Calculated properties

Task: estimate the HSE06 on r2SCAN geometries result for a Ga atom (bonded to 5 O at 1.88 to 2.09 Å) (the higher in coupling of 2 such) in amorphous In-Ga mixed oxide with a molar In-to-Ga ratio of 1:1 (no defects, quench #1) (remark: such values missed their lab check; a learned potential made the glass).
Answer: ⁷¹Ga quadrupole coupling constant (C_Q) -8.2 MHz

Q: What does LAK on r2SCAN geometries give for an H atom (neighbours Ga at 1.59 Å (which has 3 O), Ga at 2.09 Å (4 O); nearest O at 2.41 and 2.68 Å) at an O vacancy holding one H (charge +1; as H on metal; the missing O was bonded to 3 Ga; nearest metals Ga at 1.8 Å, Ga at 2.2 Å, Ga at 2.3 Å, Ga at 2.8 Å and Ga at 3.4 Å) in amorphous In-Ga mixed oxide with a molar In-to-Ga ratio of 1:5 (remark: such values missed their lab check, which had only other elements; a learned potential made the glass)?
A: The electric quadrupole coupling constant C_Q of the ²H nucleus is 0.085 MHz and the electric field gradient asymmetry parameter is 0.12.

Task: estimate the transition-state theory with Eckart tunneling on ωB97M-V//ωB97X-D3(BJ) result for the gas-phase abstraction Pt(CH3)3Cp + H → Pt(CH2)(CH3)2Cp + H2 (remark: not checked against measurements).
Answer: log₁₀ of the second-order rate constant (cm³ molecule⁻¹ s⁻¹) in the infinite-pressure limit at 100 °C -15.2, log₁₀ of the second-order rate constant (cm³ molecule⁻¹ s⁻¹) in the infinite-pressure limit at 200 °C -14.4, log₁₀ of the second-order rate constant (cm³ molecule⁻¹ s⁻¹) in the infinite-pressure limit at 300 °C -13.9 and log₁₀ of the second-order rate constant (cm³ molecule⁻¹ s⁻¹) in the infinite-pressure limit at 400 °C -13.5

Q: What does ωB97X-D3(BJ) give for the transition state of the gas-phase reaction RuO4 + Si(OOH)(OSiH3)3 → RuO3(OOSi(OSiH3)3)(OH) (singlet path; second reactant: a molecular model of a hydroperoxide; surface modeled: silica)?
A: The unsigned imaginary frequency ν_i is 990 cm^-1 and the sum of Hirshfeld charges on the atoms of the first reactant is 0.14 e.

Task: estimate the RPBE//rev-vdW-DF2 result for the reaction Al(CH3)2ClI* → Al(CH3)ClI* + CH3* on Al-terminated Al3Ta(110) (remark: this method puts whole depositions too far uphill).
Answer: reaction energy relative to isolated adsorbed species, without coadsorbate interactions -0.25 eV

Q: What does r2SCAN + harmonic transition-state theory give for a Si dangling bond (backed by three Si) near the interface of HfO2 on Si(001) (0.7 Å into the Si from interface 2, the lower (001) face of Si against HfO2, total charge 0, reaction: Si• + NH3 → Si-NH2 + H) (remark: one path at one site in one model; the released atom ends up bonded, not free; more than one step, with one saddle converged; only H's modes are counted; no tunnelling; not checked against measurements)?
A: The factor by which the forward reaction is faster with hydrogen than with deuterium at 125 °C is 6.3, the factor by which the forward reaction is faster with hydrogen than with deuterium at 400 °C is 2.9, the reverse H/D kinetic isotope effect at 125 °C is 1.7 and the reverse H/D kinetic isotope effect at 400 °C is 1.5.

Task: estimate the LAK on r2SCAN geometries result for an O atom (bonded to 3 In and 1 Zn; 2.77 Å from the defect) at interstitial H (charge -1; as H on metal; nearest metals In at 1.8 Å, In at 2.0 Å, In at 2.9 Å, In at 2.9 Å and In at 3.0 Å) in amorphous In-Zn mixed oxide with a molar In-to-Zn ratio of 1:1 (remark: such values missed their lab check; a learned potential made the glass; usually not the lowest form at this charge; the sign means little, as η is near 1).
Answer: C_Q(¹⁷O) 2.82 MHz

Q: What does HSE06 on r2SCAN geometries give for an O atom (bonded to 3 In and 1 Ga; 2.86 Å from the defect) at an O vacancy holding one H (charge -1; as H on metal; the missing O was bonded to 3 Ga; nearest metals In at 1.6 Å, Zn at 1.7 Å, In at 2.6 Å, Ga at 2.7 Å and Zn at 3.9 Å) in amorphous In-Ga-Zn oxide (In:Ga:Zn = 1:2:1) (remark: such values missed their lab check; a learned potential made the glass; metals trap two of the electrons, and in HSE06 such forms are almost never as stable as charge +1; the sign means little, as η is near 1)?
A: The C_Q(¹⁷O) is -2.57 MHz.

Q: What does r2SCAN meta-GGA give for the B_Si–S_O complex in α-quartz SiO2 (charge state 0, C1 symmetry)?
A: The mean B–O distance (defect B to 3 O neighbours) is 1.378 Å and the net integrated spin magnetization is 1 μB.

Q: What does r2SCAN meta-GGA give for an In atom (bonded to 6 O; 3.90 Å from the defect) at interstitial H (charge +1; as a hydroxyl; nearest metals Zn at 2.4 Å, In at 2.7 Å, Ga at 2.8 Å, In at 2.8 Å and Zn at 3.0 Å) in amorphous oxide with a metal composition of In:Ga:Zn = 5:1:3 (remark: such values missed their lab check, which had only other elements; a learned potential made the glass)?
A: The ¹¹⁵In quadrupole coupling C_Q (eQV_zz/h) is -135 MHz and the electric field gradient asymmetry parameter is 0.54.

Task: estimate the r2SCAN on HSE06 geometries result for As_Al in alpha-Al2O3 (charge +1, spin 1/2, about C3 symmetry, nucleus: O with 4 Al at 1.86 to 1.98 Å, 4.17 Å from the atom with the most spin, mean of 3 alike) (remark: this charge is never the stable one).
Answer: ¹⁷O quadrupolar coupling constant C_Q 2.14 MHz and ∫(ρ↑ − ρ↓) dV over the atom's Voronoi cell 0.007 electrons

Q: What does r2SCAN+rVV10 give for SiH2(NMe2)2 adsorbed on bare cubic TaN(100), distorted (associative (non-dissociative) adsorption at 0.65 nm⁻²) (remark: the thin slab distorts; the surface is metastable, as it has a lower form)?
A: The closest bonding distance of adsorbate N to surface Ta is 2.46 Å, the closest bonding distance of adsorbate H to surface Ta is 2.04 Å, the closest bonding distance of adsorbate Si to surface N is 1.74 Å, the maximum change in Si–H bond length upon adsorption is 0.131 Å, the maximum change in Si–N bond length upon adsorption is 0.109 Å and the maximum change in C–N bond length upon adsorption is 0.032 Å.

Q: What does r2SCAN meta-GGA give for an In atom (bonded to 5 O; 3.25 Å from the defect) at interstitial H (charge +1; as a hydroxyl; nearest metals In at 2.3 Å, Zn at 2.5 Å, In at 2.6 Å, Zn at 3.0 Å and In at 3.1 Å) in amorphous oxide with a metal composition of In:Ga:Zn = 2:1:3 (remark: not checked against measurements; a learned potential made the glass; without the cell's charged background, about 0.2 eV higher per unit of positive charge; with the core hole its sign may differ)?
A: The initial-state In 1s binding energy relative to the average for indium in the defect-free film is -0.12 eV and the In 1s binding energy shift in the initial-state approximation, relative to the same atom without the defect is 0.02 eV.

Q: What does LC-ωPBE-D3(BJ)/SMD//B3LYP-D4 give for the aqueous cleavage of the Si-O bond of SiF3-OSi(CH3)3 (a cluster model of a silylated oxide or low-k film) by water (helped by H3PO4) (3 additional explicit water molecules, 1 M etchant, associative mechanism) (remark: this method missed its lab check)?
A: The fourth transition-state free energy with respect to infinitely separated reactants (silicon–oxygen bond cleavage, 25 °C) is 58.7 kJ mol⁻¹ and the Gibbs free energy change from the separated reactants to the product complex at 25 °C is 32.6 kJ mol⁻¹.

Task: estimate the LAK ΔSCF on r2SCAN geometries result for an In atom (neighbours O at 2.11, 2.13, 2.19, 2.41 and 2.41 Å; H at 1.92 Å; nearest metal Ga at 2.97 Å; 1.92 Å from the defect) at an O vacancy holding two H (charge 0; as two H on metals; the missing O was bonded to 2 In and 2 Zn; nearest metals Zn at 2.1 Å, In at 2.2 Å, Zn at 2.6 Å, In at 3.2 Å and Ga at 3.4 Å) in InGaZnO4 in a low-density amorphous state at 5.24 g/cm³ (remark: not checked against measurements; a learned potential made the glass; includes a lasting rearrangement of the glass).
Answer: ΔBE(In 3d) relative to the In mean in the defect-free film 0.57 eV

Q: What does optB88-vdW//rev-vdW-DF2 give for the (101) surface of NbAl3 in I4/mmm (outer planes as cut: Al/Al/Al/Nb at depths of 0.0/0.9/1.8/2.6 Å, axes: 3.8 × 3.8 × 8.6 Å) (remark: not checked against measurements)?
A: The workfunction is 4.75 eV.